Calculated properties

1. Ag₂GeMgS₂Te₂ (Fmm2, No. 42): HISS volume per atom 26.7 Å3/atom